{"compound": "Hf6NiSb2", "space_group": "P-62m", "method": "r²SCAN", "lowest zone-centre optic mode frequency (negative when imaginary) [cm⁻¹]": 87.58}